Calculated properties

We ran transition-state theory on ωB97M-V//r2SCAN+rVV10 on the reaction O-H* + HfCl4 → O-HfCl3* + HCl at a full inhibitor layer of FC6H4NH2 (bound by FC6H4NH2 + OH* → C6H5NF* + H2O; 3.3 per nm²), less one molecule per cell, on amorphous HfO2 film surface with an areal OH density of 6.7/nm² (cell footprint 1.19 nm², gas pressure set to 10 Pa) (remark: not checked against measurements; one patch of a glass that a learned potential made; with estimated vibrations) and found that its log10 of the net rate per site in s⁻¹ at 150 °C, ignoring competing reactions is -7.8, its log10 of the net rate per site in s⁻¹ at 250 °C, ignoring competing reactions is -3.8 and its log10 of the net rate per site in s⁻¹ at 350 °C, ignoring competing reactions is -1.1.